the aqueous reaction HF + Ga(OH)2(PH2)(H2O) → PH3 + GaF(OH)2(H2O), undissociated molecules at 1 mol/L in pure water, no explicit solvent
functional: r2SCAN-D4/SMD//B3LYP-D4
remark: checked against only a few measurements; the continuum hydrates HF too weakly
reaction Gibbs energy Δ$_r$G at 25 °C: -60.1 kJ/mol

N on O's site in amorphous Ga-Zn oxide (Ga:Zn = 1:5), at an O site originally bonded to Ga at 1.80 Å, Zn at 1.89 Å, Zn at 1.98 Å, Fermi level at the conduction band minimum, against ½N2 and ½O2
functional: DD-PBE0
remark: a learned potential made the glass; not checked against measurements, and a related check on crystals missed; a single hole may be bound too weakly; one site in one model
E$_{form}$, charge state 0: 4.49 eV